Computed values

## IGZO [#10], V_In–Al_Zn pair, Ga and Zn ordered in rows, charge -2, on the In site with 6 O at 2.15 to 2.21 Å, atom: O with 1 Zn at 1.88 Å and 2 In at 2.06 Å, 2.4 Å from the defect
PBEsol ΔSCF on r2SCAN geometries results
remark: such values missed their lab check
O 1s core-level shift relative to the same site in the perfect crystal: -1.52 eV
O 1s XPS chemical shift vs. the mean of all oxygen sites in the defect-free crystal: -1.75 eV